DFT results

1. Rb₂HfO₃ [Cmcm, No. 63], (110) surface plane: r2SCAN IP 3.27 eV
2. PoTe [P2], (110) surface: r²SCAN+rVV10 γ_surf 0.27 J/m2